{"formula": "CuAl2 (θ phase) (211) twin boundary with Ge on Al sites", "case": "most compressed Al substitutional site, solute coverage 1/0.74 nm⁻²", "xc": "DFT (r2SCAN)", "remark": "not checked against measurements", "segregation energy from a substitutional site in bulk CuAl2 (negative if bound) [eV]": -0.02}